Calculated properties

When monoclinic LaGeO2N (C2/c, No. 15) is calculated with r2SCAN+rVV10, the bulk modulus K is 113 GPa. When triclinic YAlBr6 (P-1, No. 2) is calculated with DFT (r2SCAN), the bulk modulus K is 4 GPa. When TiMoTe2S2 (R-3m) is calculated with r2SCAN+rVV10, the bulk modulus K is 41 GPa. We ran DFT (r2SCAN) on rhombohedral ordered Ga0.5Al0.5Te (R3m, No. 160) and found that its bulk modulus K is 18 GPa. We ran DFT (r2SCAN) on Sr2Nb7O10 (I4/mmm) and found that its bulk modulus K is 193 GPa. When rhombohedral PbLa6HfO12 (R-3, No. 148) is calculated with r2SCAN+rVV10, the bulk modulus K is 123 GPa. We ran DFT (r2SCAN) on monoclinic Cu2FeGaO4 (P2/m, No. 10) and found that its bulk modulus K is 168 GPa. When rhombohedral Na2ScInS4 (R-3m, No. 166) is calculated with r2SCAN+rVV10, the bulk modulus K is 57 GPa.